Simulation summary

r²SCAN ΔSCF predicts that Zn replacing Ga adjacent to an As-on-Ga antisite defect in GaAs (charge +1, atom: As with 4 As at 2.47 to 2.49 Å, part of the defect) (remark: such values missed their lab check; one k-point can split like atoms by about 0.3 eV) has an initial-state As 3d binding-energy shift with respect to the pristine crystal of 2.39 eV.